| Compound | Symmetry | Case | Theory | Remark | Result |
|---|---|---|---|---|---|
| gas-phase electron-impact dissociative ionization BH2(NH2) + e⁻ → H⁺ + BH(NH2) + 2e⁻ | - | - | CCSD(T)//ωB97X-D3(BJ) | not checked against measurements | thermodynamic threshold energy at 0 K 18.12 eV |
| Hf0.5Zr0.5O2 in the monoclinic P21/c structure with 1.56% O-site vacancies, uncompensated | - | in-plane lattice fixed to the polar phase's (111) plane at 0% biaxial strain, most stable orientation of this phase, one Hf16Zr16O63 special quasirandom structure | r2SCAN+rVV10 | the monoclinic phase is strongly distorted | density (ρ) 7.836 g/cm^3; ω_eff of the polar phonons 290 1/cm |
| the gas-phase dissociation CF3NO⁻ → CF3N + O⁻ | - | parent molecule: trifluoronitrosomethane | ωB97M-V//ωB97X-D3(BJ) | not checked against measurements | dissociation energy D_0 5.36 eV |
| a-HfO2 (6.7 OH/nm²) | - | C atom (bonded to 3 H and N; one of 2 alike) of intact adsorbed HNMe2, adsorption density 0.84 nm⁻² | PBEsol ΔSCF on r2SCAN+rVV10 geometries | its lab check passed, but had no case like this; one small patch, and a learned potential made the glass | C 1s binding energy (referenced to the vacuum level of the adsorbate-free surface, calibrated to one measured line) 290.68 eV |
| polar orthorhombic (Pca21) HfO2 with Zr on 50% of the cation sites | - | stress-free, one quasi-random Hf16Zr16O64 cell | r2SCAN+rVV10 | - | density (ρ) 8.272 g/cm^3; ω_eff of the polar phonons 310 1/cm |
| gas-phase dissociative electron attachment e⁻ + PhOMe → OPh⁻ + CH3 | - | parent molecule: anisole | ωB97M-V//ωB97X-D3(BJ) | not checked against measurements | thermodynamic threshold energy at 0 K 0.53 eV |
| polar α-In2Se3-type monolayer In2S3 covered with a monolayer of MoSe2 | - | √3×√3 polar layer rotated 30° and strained to the 2×2 MoSe2 lattice, octahedrally coordinated side toward the overlayer, polarization away from it | r2SCAN+rVV10 | not checked against measurements; rough, as the gap is nearly or fully closed | valence band maximum of MoSe2 relative to the vacuum level below the polar layer -4.082 eV; E_CBM(MoSe2) − E_CBM(polar layer) 1.442 eV; vacuum-aligned CBM of MoSe2 (vacuum reference below the polar layer) -2.496 eV |
| [Sn(OH)6]2- + C2H2O4 = [Sn(C2O4)(OH)4]2- + 2 H2O (aqueous) | - | ligand, in any protonation state: oxalate | r2SCAN-D4/SMD//B3LYP-D4 with 12 explicit outer waters | not checked against measurements, and ωB97M-V/SMD's mean absolute error on binding constants is 1.8 log units | common logarithm of the reaction equilibrium constant at 25 °C 14.3 |
| hydrogen-passivated Si(100)-2×1 surface with one hydrogen atom on each dimer atom | - | etch step (*O)(*Si)(*SiH)SiF + HF(g) + H2O(g) → (*Si)(*SiH)SiF2···*OH + H2O(g) (HF adding across the Si-O back bond, with H2O as the proton's relay; O inserted in one of its back bonds), 1.18 nm² supercell | transition-state theory on r2SCAN+rVV10 | this method missed its lab check on barriers; the products lie above the transition state | log10(k/s⁻¹) for barrier crossing from the adsorbed state at 25 °C 0.8; log10(k/s⁻¹) for barrier crossing from the adsorbed state at 250 °C 5.2; log10(k/s⁻¹) for barrier crossing from the adsorbed state at 600 °C 7.4 |
| a-InGaZnO4 (low density, 5.24 g/cc) | - | O atom (bonded to 1 In, 1 Ga and 1 Zn; 2.98 Å from the defect) at an O vacancy holding one H (charge -1; as H on metal; the missing O was bonded to 1 In, 1 Ga and 1 Zn; nearest metals In at 1.5 Å, Ga at 1.7 Å, Zn at 1.9 Å, Zn at 3.4 Å and Zn at 3.4 Å) | HSE06 on r2SCAN geometries | such values missed their lab check; a learned potential made the glass; metals trap two of the electrons, and in HSE06 such forms are almost never as stable as charge +1 | ¹⁷O QCC (C_Q) 5.46 MHz |
| amorphous oxide with a metal composition of In:Ga:Zn = 4:2:3 | - | O atom (neighbours Zn at 2.00 Å (which has 4 O), Zn at 2.01 Å (4 O), Zn at 2.05 Å (4 O), In at 2.06 Å (4 O); 2.7 Å from the defect) at an O vacancy (charge +1; the missing O was bonded to 3 In; nearest metals In at 2.1 Å, In at 2.1 Å, In at 2.5 Å, Zn at 2.9 Å and In at 3.3 Å) | HSE06 on r2SCAN geometries | a learned potential made the glass; it may ionize in a larger cell; this form is never the stable one in HSE06 | N_s↑ − N_s↓ in the atom's PAW sphere 0.011 electrons; p contribution to the atom's net spin in its projector augmented-wave (PAW) sphere 0.071 electrons |
| CoSi2(111) (bare, Si-Co-Si termination) | - | Hf atom (in Cl3Hf; bonded to 3 Cl, and to 4 Si and 3 Co of the surface) of reacted HfCl4 (split into Cl3Hf (on Co and Si) and Cl (on Co and Si)), adsorption density 0.91 nm⁻² | PBEsol ΔSCF on r2SCAN+rVV10 geometries | its lab check passed, but had no case like this; its calibration, in a metal, may not carry over; other products may be lower; less sure for a transition metal in a compound | hafnium 4f7/2 electron binding energy below the Fermi level after calibration against a single experimental peak 15.46 eV |
| gaseous BuPO3H2 | - | name: butylphosphonic acid | ωB97X-D3(BJ) | - | ZPE 4.309 eV |
| gaseous MoO2Et2 | - | - | PBE0-D3(BJ) | - | total dipole moment 4.10 D; HOMO energy level -7.96 eV; calculated H-L gap 5.48 eV; E_ZPE 354.0 kJ/mol; standard-state entropy at 298 K 421 J/(mol K); harmonic wavenumber of the most intense infrared absorption 1019 1/cm |
| the gas-phase dissociative electron attachment e⁻ + NEtMe → CH3CH2NCH2 + H⁻ | - | parent molecule: ethylmethylaminyl radical | B2GP-PLYP-D3(BJ)//ωB97X-D3(BJ) | not checked against measurements | thermodynamic threshold energy at 0 K 0.90 eV |
| amorphous oxide with a metal composition of In:Ga:Zn = 2:2:1 | - | H atom (of a hydroxyl; nearest O at 0.993 and 1.78 Å; its O has In at 2.24 Å (which has 5 O), In at 2.25 Å (6 O), In at 2.37 Å (6 O)) at interstitial H (charge -1; as a hydroxyl; nearest metals In at 2.6 Å, In at 2.8 Å, In at 2.9 Å, Ga at 3.0 Å and In at 3.1 Å) | r2SCAN | such values missed their lab check, which had only other elements; a learned potential made the glass; the structure isn't a minimum in HSE06; metals trap two of the electrons, and in HSE06 such forms are almost never as stable as charge +1; includes a lasting rearrangement of the glass | NQCC C_Q for ²H 0.214 MHz; EFG tensor asymmetry 0.07 |
| reaction NO* → N* + O* on Mo/Si-terminated tetragonal MoSi2(110) | - | - | RPBE//rev-vdW-DF2 | - | intrinsic activation energy of the surface step, from the adsorbed reactant 0.03 eV |
| wurtzite GaN | P63mc | interstitial Au, net spin 0 μB at charge +1 and 1 μB at charge 0, in a metastable form at charge +1 | DD-r2SCAN | one vibration describes it poorly; from an extrapolated curve; such barriers missed their lab check, and real ones can be far lower | non-radiative electron-capture barrier by Marcus theory, starting from charge state +1 0.06 eV; non-radiative hole-capture barrier by Marcus theory, starting from charge state 0 0.99 eV |
| gas-phase dissociative electron attachment e⁻ + BCl3(NMe3) → BCl3⁻ + NMe3 | - | - | r2SCAN-D4//ωB97X-D3(BJ) | not checked against measurements | thermodynamic threshold energy at 0 K 0.57 eV |
| RhCl3 + SiH4 → RhH(SiH3)Cl3 (gas phase, oxidative addition) | - | - | ωB97X-D3(BJ) | a ground state's spin is unsure; a species has a lower, rearranged form; the bond is only partly broken in the product | entropy of reaction at 298 K and 1 bar -141.8 J/(mol K); ΔZPE of reaction 7.2 kJ/mol |
| monoclinic arsenic selenide | P21/c | Al interstitial (Al_i), at the chemical-potential limit giving the lowest formation energy, Δμ(Al) = -2.13 eV (elemental reference) | r2SCAN+rVV10 with HSE06 band edges | a lower state may be missing; not converged with the cell's size; not checked against measurements | ΔE_f(q = +2) with the Fermi energy at the VBM 0.79 eV |
| splitting of surface-bound SiH3N(C(CH3)(NCH3))(CH3) into surface-bound SiH2N(C(CH3)(NCH3))(CH3) and one hydrogen adatom on the CsCl-type RuSi(110) face terminated by both ruthenium and silicon | - | - | harmonic transition-state theory on RPBE//rev-vdW-DF2 | it probably has a faster way to split; no saddle was found on the path | log10 of the forward rate coefficient in s⁻¹ at 200 °C 6.5; log10 of the forward rate coefficient in s⁻¹ at 300 °C 7.7; log10 of the forward rate coefficient in s⁻¹ at 400 °C 8.5; common logarithm of the rate constant of the back reaction in s⁻¹ per site, at 300 °C and unit coverages 5.5; reactive sticking coefficient at 300 °C (log10) -5.8 |
| gaseous SiF3(OEt) | - | name: ethoxytrifluorosilane | ωB97M-V without VV10//ωB97X-D3(BJ) | - | total dipole moment 2.68 D |
| gas-phase reaction Mg(CF3)Cl → MgCl + CF3 | - | - | CCSD(T)//PBE0-D3(BJ) | not checked against measurements | bond dissociation energy at 298 K (as an enthalpy) 269.7 kJ/mol |
| reaction Ru(acac)2(CO)2* → Ru(acac)2(CO)* + CO* on Ru(0001) precovered with 1.9 acac per nm² | - | 1.59 nm² cell, acac: acetylacetonate | harmonic transition-state theory on rev-vdW-DF2 | this method missed its lab check on clean surfaces' barriers; the saddle has no imaginary mode on a rigid slab; any barrier to entering the layer is left out; may be too fast, as any rise to the separated fragments isn't counted | decadic logarithm of the reactive sticking coefficient at 300 °C in the absence of blocking by the layer 0.0 |
| the second transition state in the aqueous cleavage of the Si-Ge bond of Si(GeH3)(OH)2-GeH3 (a cluster model of SiGe) by two HF | - | 3 further explicit waters, etchant at 1 mol/L, its parts already together, associative path; at this point: Si-Ge breaks | B3LYP-D4/C-PCM | - | d(Si–Ge) for the bond to the leaving group 3.265 Å; magnitude of the imaginary vibrational frequency 52 1/cm |
| gas-phase dissociative attachment (e + Si(SiH3)2 → SiH3 + Si(SiH3)⁻) | - | - | B2GP-PLYP-D3(BJ)//ωB97X-D3(BJ) | not checked against measurements | thermodynamic threshold energy at 0 K 0.98 eV |
| reaction H2O + GeH(GeH3)2(SiH3) → GeH(OH)(GeH3)2 + SiH4 in aqueous solution | - | undissociated solutes at 1 mol L⁻¹ in pure water, no explicit solvent molecules | PBE0-D3(BJ)/SMD//B3LYP-D4 | checked against only a few measurements | reaction free energy at 25 °C 16.1 kJ/mol |
| the reaction CH2CH* → CH2C* + H* on Si-terminated C49-TiSi2(021) (axes a < c < b) | - | - | harmonic transition-state theory on optB88-vdW//rev-vdW-DF2 | the same calculation in rev-vdW-DF2 missed its lab check on barriers | log10 of the forward rate coefficient in s⁻¹ at 200 °C 6.1; log10 of the forward rate coefficient in s⁻¹ at 300 °C 7.3; log10 of the forward rate coefficient in s⁻¹ at 400 °C 8.1; common logarithm of the rate constant of the back reaction in s⁻¹ per site, at 300 °C and unit coverages 8.5 |
| an isolated pair of neutral Al and Au atoms | - | lowest electronic state found, relative to the separate atoms | scalar-relativistic PBE0 | not checked against measurements | energy relative to the separated atoms at R = 1.2 Å 48.93 eV; energy relative to the separated atoms at R = 1.3 Å 30.45 eV; energy relative to the separated atoms at R = 1.4 Å 18.57 eV; energy relative to the separated atoms at R = 1.5 Å 10.81 eV; energy relative to the separated atoms at R = 1.6 Å 5.693 eV; energy relative to the separated atoms at R = 1.8 Å 0.068 eV |
| amorphous oxide with a metal composition of In:Ga:Zn = 2:1:3 | - | O atom (bonded to 1 In and 3 Zn; 3.35 Å from the defect) at an O vacancy holding one H (charge -1; as H on metal; the missing O was bonded to 1 In, 2 Ga and 1 Zn; nearest metals Ga at 1.3 Å, In at 1.7 Å, Zn at 2.7 Å, Ga at 3.1 Å and Zn at 3.3 Å) | r2SCAN | such values missed their lab check; a learned potential made the glass; metals trap two of the electrons, and in HSE06 such forms are almost never as stable as charge +1 | ¹⁷O QCC (C_Q) -3.24 MHz; EFG tensor asymmetry 0.51 |
| amorphous oxide with a metal composition of In:Ga:Zn = 2:1:1 | - | Ga atom (bonded to 5 O; 3.93 Å from the defect) at an O vacancy (charge +2; the missing O was bonded to 3 In and 1 Zn; nearest metals In at 2.2 Å, In at 2.2 Å, In at 2.4 Å, Zn at 2.9 Å and In at 3.6 Å) | LAK on r2SCAN geometries | such values missed their lab check; a learned potential made the glass; includes a lasting rearrangement of the glass | NQCC C_Q for Ga-71 12.0 MHz |